First-principles data

low-density amorphous InGaZnO4 (5.53 g/cm³), In atom (bonded to 6 O at 2.06 to 2.60 Å), defect-free, melt-quenched sample 2 by DFT-r2SCAN (remark: such values missed their lab check, which had only other elements; a learned potential made the glass) → ¹¹⁵In quadrupolar coupling constant C_Q -167 MHz, η (EFG) 0.57